Au4MnCu (space group P2/m); r2SCAN (remark: doubtful: the cell and its end members may not have kept one structure); Au2Cu–Au2Mn mixing energy (I4/mmm endmembers as reference): 22.91 meV atom⁻¹
rhombohedral Cs3SbF6 (space group R3, #146); PBEsol; bulk modulus B0: 20 GPa
MgCdZnO3 (space group P-3m1); r2SCAN; V/N: 10.7 Å^3/atom
1T-PtSe2 (space group P-3m1, #164); optB88-vdW; computed E_gap: 0.00 eV; vs lab value: PtSe2 (1T, P-3m1): band gap 0.62 eV (film, bilayer, scanning tunneling spectroscopy)